Calculated properties

At the PET-OMAD-S (machine-learned potential) level, TaAu5 (P-62m, No. 189) shows a bulk modulus of 189 GPa.
At the GGA-PBEsol level, Mn2NbGe (Ama2, No. 40) shows a bulk modulus of 231 GPa.